Computed values

We ran PBE+D3(BJ) on PbCdSSe in P3m1 (on the lattice of PbZnSSe) and found that its calculated lowest direct bandgap is 0.546 eV.